Y3AlO (R-3m) / SevenNet-0 (machine-learned potential) / cell volume per atom 21 A^3/atom
SrCaAg2 (P4/mmm) / r2SCAN meta-GGA / cell volume per atom 27 A^3/atom
Li2H8AsPC2O6 (P21) / r²SCAN+rVV10 / cell volume per atom 10 A^3/atom
RuPt (P4/nmm) / r2SCAN meta-GGA / cell volume per atom 14 A^3/atom
Y2OsNiSi3Ge (Pm) / PET-OMat-S (machine-learned potential) / cell volume per atom 18 A^3/atom
Nb2Au (I4/mcm) / MACE-MPA-0 (machine-learned potential) / cell volume per atom 18 A^3/atom
InGa2P2Sb (Imm2) / r2SCAN meta-GGA / cell volume per atom 25 A^3/atom
Cu3AlGa2Te6 (P31m) / r2SCAN meta-GGA / cell volume per atom 28 A^3/atom